Simulation summary

According to r²SCAN, MoNiP₂ in P6₃/mmc, No. 194 has a centroid of the occupied molybdenum d states of -3.61 eV.